formula & space group & theory & energy of formation [eV per atom] \\
\hline
Rh2Pd5Au6Hg2Cd12 & Cmmm & r²SCAN & -0.3 \\
ScFe3Si2 & P6/mmm & r²SCAN & -0.5 \\
Ir2Ga & P2/m & r²SCAN & -0.3 \\
Ba13Hg2Te13 & I4/mmm & r2SCAN+rVV10 & -1.9 \\
K2PdSe2 & Immm & r2SCAN+rVV10 & -1.1 \\
BaC6 & P6_3/mmc & r²SCAN & -0.1 \\
La2Pt & Pnnm & r²SCAN & -0.8 \\
Cu3ZnGa2Si5AsP12 & P1 & r²SCAN & -0.3 \\